DFT results

| formula | space group | system | theory | ΔEf [eV atom⁻¹] | experiment |
|---|---|---|---|---|---|
| CuFeSe2 (copper iron selenide) | P-42m, #111 | - | vdW-DF3-opt2 | -0.25 | - |
| Li2SO4·H2O | P2_1, #4 | - | GGA-PBEsol | -1.72 | formation enthalpy = -414.2 kcal/mol for Li2SO4(H2O) (298 K) |
| SeCl4 | C2/c | - | vdW-DF3-opt2 | -0.54 | formation enthalpy = -46 kcal/mol, or -0.399 eV/atom |
| Y-Cu compound YCu2 | Imma, #74 | r2SCAN-optimized structure | RPA | -0.23 | - |
| TlBiS2 | R-3m | - | r²SCAN+D3 | -0.51 | - |
| L12-ordered Mn3Ir | - | - | r²SCANh | -0.36 | - |
| kesterite Cu2ZnGeS4 | I-4, #82 | - | r²SCAN-L | -0.53 | - |
| NiAs-type NiS | - | - | OFR2 | -0.34 | formation enthalpy = -92.8 kJ/mol (NiAs type, 298 K) |
| CrB-type YSi | - | - | GGA-PBEsol | -0.93 | formation enthalpy = -135 kJ/mol, or -0.698 eV/atom (298 K) |
| dolomite CaMg(CO3)2 | R-3 | - | optB88-vdW | -2.36 | formation enthalpy = -2326.3 kJ/mol (dolomite, 298 K) |
| AlB2-type MgB2 | P6/mmm, #191 | - | PET-OMat (a learned potential that was trained on PBE), at its own relaxed structure and not DFT's | -0.12 | formation enthalpy = -13.3 kcal/mol (298 K) |
| Dy4GaSbS9 | Aea2, #41 | - | r²SCANh | -1.84 | - |